Computed values

Compound, Case, Method, Remark, "Binding energy of the Mo 3d5/2 photoemission line (zero at the Fermi level, calibrated using one measured line) [eV]", XPS chemical shift of Mo 3d5/2 from the substrate component [eV]
half-monolayer (2×1) phase of O in triply coordinated sites on Mo(110), "surface Mo atom (bonded to 2 O and 10 Mo, and to Ge of the adsorbate; 1.1 Å below the adsorbate-free surface's top heavy atom) beside reacted GeH4 (split into GeH3 (on Mo) and H (on Mo)), areal coverage of 0.89 per square nanometer", RPBE ΔSCF on r2SCAN+rVV10 geometries, "its lab check passed, but had no case like this; other products may be lower", 228.19, 0.29